We ran r2SCAN on HSE06 geometries on Al on Hf's site in monoclinic HfO2 (space group P21/c) (charge 0, spin 1/2, about C1 symmetry, nucleus: O with 1 Al at 1.93 Å and 2 Hf at 2.02 to 2.04 Å, 2.66 Å from the atom with the most spin) (remark: a lower, rearranged state exists; in a test radical the isotropic part was over 25% off the all-electron value) and found that its isotropic ¹⁷O hyperfine coupling a is -4.13 MHz and its axial ¹⁷O hyperfine coupling b (A∥ = a + 2b) is -6.03 MHz.
When a P atom occupying an O lattice site (P_O) in monoclinic gallium oxide (charge +2, spin 1/2, on the O site with 3 Ga at a mean 1.91 Å, about C1 symmetry, nucleus: O with 3 Ga at 1.85 to 1.95 Å, 2.76 Å from the atom with the most spin) is calculated with DD-PBE0 on HSE06 geometries (remark: this charge is never the stable one), the isotropic ¹⁷O hyperfine coupling a is -18.7 MHz, the axial ¹⁷O hyperfine coupling b (A∥ = a + 2b) is -6.59 MHz, the quadrupole coupling eQVzz/h of ¹⁷O is 4.81 MHz and the net spin on the atom (in its Voronoi cell) is 0.043 electrons.
When a pair made of a B atom occupying a Si lattice site and a C atom occupying an O lattice site (B_Si–C_O) in alpha-quartz silica (space group #154) (charge 0, spin 1/2, about C1 symmetry, nucleus: O with 2 Si at 1.61 to 1.62 Å, 2.79 Å from the atom with the most spin) is calculated with DD-PBE0 on HSE06 geometries, the isotropic ¹⁷O hyperfine coupling a is -5.77 MHz, the axial ¹⁷O hyperfine coupling b (A∥ = a + 2b) is -2.49 MHz, the quadrupole coupling eQVzz/h of ¹⁷O is -4.82 MHz and the net spin on the atom (in its Voronoi cell) is 0.014 electrons.
We ran DD-PBE0 on HSE06 geometries on a pair made of a N atom occupying an O lattice site and the O vacancy (N_O–V_O) in alpha-alumina (space group #167) (charge +2, spin 1/2, about C1 symmetry, nucleus: O with 4 Al at 1.83 to 2.02 Å, 2.6 Å from the atom with the most spin) and found that its isotropic ¹⁷O hyperfine coupling a is -12.5 MHz, its axial ¹⁷O hyperfine coupling b (A∥ = a + 2b) is -5.63 MHz, its quadrupole coupling eQVzz/h of ¹⁷O is 2.52 MHz and its net spin on the atom (in its Voronoi cell) is 0.030 electrons.
We ran DFT-HSE06 on a pair made of the O vacancy and the H interstitial (V_O–H_i) in ordered Hf0.5Zr0.5O2 (space group #7) (polar orthorhombic phase, Hf and Zr in alternate (001) planes, charge -2, spin 1/2, on the O site with 1 Hf and 2 Zr at a mean 2.11 Å, about C1 symmetry, nucleus: O with 1 Hf at 2.09 Å and 2 Zr at 2.10 to 2.13 Å, 3.59 Å from the atom with the most spin) and found that its isotropic ¹⁷O hyperfine coupling a is -5.91 MHz, its axial ¹⁷O hyperfine coupling b (A∥ = a + 2b) is -3.70 MHz, its quadrupole coupling eQVzz/h of ¹⁷O is 1.76 MHz, its field-gradient asymmetry η is 0.75, its net spin on the atom (in its Voronoi cell) is 0.041 electrons and its net s spin on the atom (in its PAW sphere) is 0.001 electrons.
We ran DFT-HSE06 on a Si-on-Hf antisite (Si_Hf) in hafnon (hafnium silicate) (charge +1, spin 1/2, about C1 symmetry, nucleus: O with 1 Si at 1.63 Å and 2 Hf at 2.13 to 2.24 Å, 2.65 Å from the atom with the most spin) (remark: a lower, rearranged state exists) and found that its isotropic ¹⁷O hyperfine coupling a is -4.96 MHz, its axial ¹⁷O hyperfine coupling b (A∥ = a + 2b) is -6.83 MHz, its quadrupole coupling eQVzz/h of ¹⁷O is -2.60 MHz, its field-gradient asymmetry η is 0.79, its net spin on the atom (in its Voronoi cell) is 0.037 electrons and its net s spin on the atom (in its PAW sphere) is 0.001 electrons.
We ran PBEsol on HSE06 geometries on a pair made of a N atom occupying an O lattice site and a N atom occupying an O lattice site (N_O–N_O) in bixbyite indium oxide (space group #206) (charge +3, spin 1/2, about C1 symmetry, nucleus: O with 4 In at 2.12 to 2.23 Å, 2.82 Å from the atom with the most spin) and found that its isotropic ¹⁷O hyperfine coupling a is -0.19 MHz, its axial ¹⁷O hyperfine coupling b (A∥ = a + 2b) is -4.58 MHz, its quadrupole coupling eQVzz/h of ¹⁷O is -1.70 MHz and its net spin on the atom (in its Voronoi cell) is 0.028 electrons.
We ran PBEsol on HSE06 geometries on the F interstitial (F_i) in IGZO (InGaZnO4) (space group #10) (Ga and Zn ordered in rows, charge +2, spin 3/2, about Cs symmetry, nucleus: O with 2 Ga at 1.82 to 2.10 Å and 2 Zn at 2.14 to 2.17 Å, 2.32 Å from the atom with the most spin) and found that its isotropic ¹⁷O hyperfine coupling a is -6.33 MHz, its axial ¹⁷O hyperfine coupling b (A∥ = a + 2b) is -15.1 MHz, its quadrupole coupling eQVzz/h of ¹⁷O is -3.16 MHz and its net spin on the atom (in its Voronoi cell) is 0.302 electrons.
We ran DD-PBE0 on HSE06 geometries on a Ti atom occupying a Zr lattice site (Ti_Zr) in m-zirconia (charge +2, spin 1, about C1 symmetry, nucleus: O with 1 Ti at 2.11 Å and 2 Zr at 2.27 to 2.33 Å, with the most spin) (remark: a lower, rearranged state exists) and found that its isotropic ¹⁷O hyperfine coupling a is -21.8 MHz, its axial ¹⁷O hyperfine coupling b (A∥ = a + 2b) is -61.1 MHz, its quadrupole coupling eQVzz/h of ¹⁷O is -13.7 MHz and its net spin on the atom (in its Voronoi cell) is 0.829 electrons.
We ran DD-PBE0 on HSE06 geometries on N on O's site in rutile GeO2 (space group P42/mnm) (charge 0, spin 1/2, about C2v symmetry, nucleus: O with 3 Ge at 1.86 to 1.91 Å, 2.89 Å from the atom with the most spin, mean of 2 alike) and found that its isotropic ¹⁷O hyperfine coupling a is 2.62 MHz, its axial ¹⁷O hyperfine coupling b (A∥ = a + 2b) is 0.25 MHz, its quadrupole coupling eQVzz/h of ¹⁷O is 7.84 MHz and its net spin on the atom (in its Voronoi cell) is -0.004 electrons.
When a Ga atom occupying a Ti lattice site (Ga_Ti) in rutile titanium dioxide (space group #136) (charge 0, spin 1/2, about C1 symmetry, nucleus: O with 3 Ti at 1.92 to 2.01 Å, 2.74 Å from the atom with the most spin, mean of 2 alike) is calculated with PBEsol on HSE06 geometries, the isotropic ¹⁷O hyperfine coupling a is -2.12 MHz, the axial ¹⁷O hyperfine coupling b (A∥ = a + 2b) is -5.18 MHz, the quadrupole coupling eQVzz/h of ¹⁷O is 0.99 MHz and the net spin on the atom (in its Voronoi cell) is 0.032 electrons.
When the Sr vacancy (V_Sr) in tetragonal strontium titanate (charge -1, spin 1/2, about C1 symmetry, nucleus: O with 2 Ti at 1.86 to 1.98 Å and 3 Sr at 2.68 to 2.83 Å, 2.79 Å from the atom with the most spin, mean of 2 alike) is calculated with DFT-HSE06 (remark: this charge is never the stable one; some of the distortion may be the host's own), the isotropic ¹⁷O hyperfine coupling a is -3.50 MHz, the axial ¹⁷O hyperfine coupling b (A∥ = a + 2b) is -3.88 MHz, the quadrupole coupling eQVzz/h of ¹⁷O is -0.99 MHz, the field-gradient asymmetry η is 0.83, the net spin on the atom (in its Voronoi cell) is 0.021 electrons and the net s spin on the atom (in its PAW sphere) is 0.001 electrons.